Crystal & Symmetry & Functional & Volume [Å³/atom] \\
\hline
Li₂AgPdF₆ & P1 & r²SCAN & 12.2 \\
Co₅Pt & Cmmm & r²SCAN & 11.7 \\
Sc₄MgPdZn₂ & R-3m & r²SCAN & 19.3 \\
Li₂Ba₃UO₆ & C2/m & r2SCAN+U & 18.7 \\
Hg₃OCl₂ & P-1 & r2SCAN+rVV10 & 25.4 \\
MnVP2O7 & C2 & r2SCAN+U & 11.3 \\
RbPtUS₃ & Cmcm & r²SCAN & 24.8 \\
Y₃ScIn & Cmcm & r²SCAN & 28.5 \\
ordered Hf₀.₅Ti₀.₅Ru & Fm-3m & r²SCAN & 15.7 \\
Sc₃Mg₂Ni₂ & Cmmm & r²SCAN & 19.4 \\
CaAg₆Al₆ & Immm & r²SCAN & 17.6 \\
Na₂Li₂CeO₄ & C2/m & r²SCAN & 13.3 \\
Cs3SbSeS3 & R3c & r2SCAN+rVV10 & 36.6 \\
AcMg2Ag & Cmcm & r²SCAN & 27.0 \\
ScTi₂Al & Cmcm & r²SCAN & 19.0 \\
Rb₂CuPdF₆ & I4/mmm & r²SCAN & 14.8 \\